LAK on r²SCAN geometries run on amorphous-phase InGaZnO4, Zn atom (bonded to 4 O at 1.90 to 2.07 Å), quenched structure 2, no defects (remark: such values missed their lab check; a learned potential made the glass) finished: ⁶⁷Zn NQCC (C_Q) = -17.7 MHz